{"compound": "Ga2AlP2As", "space_group": "Cm, monoclinic", "method": "GGA-PBEsol", "V/N [Å^3/atom]": 21}
{"compound": "Ca4BiTe2Br", "space_group": "I4/mmm, tetragonal", "system": "at 0.5 GPa", "method": "LDA", "remark": "without LO-TO splitting", "maximum zone-center phonon frequency (no LO-TO splitting) [cm^-1]": 194}